MnSn2Se3 (P21/m); r2SCAN; energy of formation: -0.58 eV per atom
Fe2CdLaO6 (Pmc2_1, #26); r²SCAN+U; energy of formation: -2.07 eV per atom
ZrOSe (P4/nmm, #129); r²SCAN+rVV10; energy of formation: -2.68 eV per atom
PdLaO3 (R-3c, #167); PBEsol; energy of formation: -1.99 eV per atom
ZrScLiO4 (Pca2_1, #29); r2SCAN; energy of formation: -3.38 eV per atom
SnCoCuS4 (Imma, #74); r2SCAN; energy of formation: -0.49 eV per atom
La2ScGaO6 (P21/c); r2SCAN; energy of formation: -3.40 eV per atom
Mo4TiB15 (R3m, #160); PBE; energy of formation: -0.33 eV per atom
GaMn3N (P4/mmm, #123); r2SCAN; energy of formation: -0.39 eV per atom
Pd3CdS4 (Pm-3n, #223); r2SCAN; energy of formation: -0.43 eV per atom
NiIr2Si (Pnma, #62); PBE; energy of formation: -0.40 eV per atom
LiZnGe (P-6m2); r2SCAN; energy of formation: -0.28 eV per atom
triclinic RuP4; r2SCAN; energy of formation: -0.53 eV per atom
tetragonal SnZnNa2S4; r2SCAN; energy of formation: -0.99 eV per atom
Ba2LiNaP2 (Ibam, #72); HSEsol; energy of formation: -0.95 eV per atom
Pt2C2O2Cl3 (P1), no spin; r²SCAN+D4; energy of formation: -0.62 eV per atom